At the PBEsol, from the optical spectrum level, Ti2LiB2H2 (No. 166) (wavelength: 633, thickness: 10) shows a conduction-electron plasma energy of 3.48 eV.